First-principles data

compound	case	theory	remark	result
bulk AlN (P63mc) in which selenium occupies 6.25% of the nitrogen positions (impurity density 3.0×10²¹ cm⁻³)	periodic array of neutral dopants, at the undoped r2SCAN lattice, no spin-orbit coupling	r²SCAN	not checked against measurements; the structure may be peculiar to so small a cell	calculated second-lowest majority-spin impurity band in the forbidden gap, mean energy relative to the valence band edge 2.91 eV; calculated E − EV at the bottom of the second-lowest majority-spin in-gap impurity band 2.37 eV; calculated top of the second-lowest majority-spin impurity band in the gap above the valence band edge 3.16 eV; occupation of the second-lowest majority-spin in-gap impurity band 100 %; localisation on Se of the next-to-lowest majority-spin impurity band in the gap 1 %; projection of the second-lowest majority-spin in-gap impurity band onto the atoms adjacent to Se 38 %
2H-WS2 (P63/mmc) substitutionally doped with manganese to 7.7×10²⁰ cm⁻³ (4.17% of the tungsten sites)	bulk layered crystal, periodic array of neutral dopants, at the undoped r2SCAN+rVV10 lattice, site symmetry mm2, no spin-orbit coupling	TASK on r²SCAN+rVV10 geometries	not checked against measurements; another form is close in energy, and other methods may prefer it; the valence band edge is ill-defined	calculated second-lowest majority-spin impurity band in the forbidden gap, mean energy relative to the valence band edge 0.61 eV; calculated E − EV at the bottom of the second-lowest majority-spin in-gap impurity band 0.50 eV; calculated top of the second-lowest majority-spin impurity band in the gap above the valence band edge 0.69 eV; occupation of the second-lowest majority-spin in-gap impurity band 0.0 %; localisation on Mn of the next-to-lowest majority-spin impurity band in the gap 30 %; projection of the second-lowest majority-spin in-gap impurity band onto the atoms adjacent to Mn 30 %